Computed values

Within rev-vdW-DF2, a neutral Se vacancy (next to 3 Hf) in WHfS2Se2 [P3m1] (24-atom cell) is found to have an average displacement of first-nearest-neighbor atoms away from the defect site of 0.214 Å and a maximum host-atom displacement of 0.493 Å.
Within DFT-r2SCAN, a neutral vacancy on the hafnium sublattice (6-fold site) in eta-Hf3N2 (cell size N_atoms = 35) is found to have an average displacement of first-nearest-neighbor atoms away from the defect site of 0.126 Å and a maximum host-atom displacement of 0.127 Å.
Within DFT-r2SCAN, a neutral vacancy on the gallium sublattice (site 3 of 3) in Ga3AlO6 [R3] (cell size N_atoms = 40) is found to have an average displacement of first-nearest-neighbor atoms away from the defect site of 0.149 Å and a maximum host-atom displacement of 0.219 Å.
A neutral vacancy on the zinc sublattice in MgZnO2 [R-3m] (in-plane biaxial strain of -3%, (0001) orientation (pseudocubic {111}), 28-atom simulation cell) was studied in DFT-PBEsol, where its average displacement of first-nearest-neighbor atoms away from the defect site equals 0.110 Å and its maximum host-atom displacement equals 0.114 Å.